Within rSCAN, In3GaSe4 (Pm-3m) (remark: doubtful: it includes the strain energy of another functional's geometry) is found to have a mixing energy relative to InSe and GaSe in the Fm-3m structure of 8.476 meV/atom.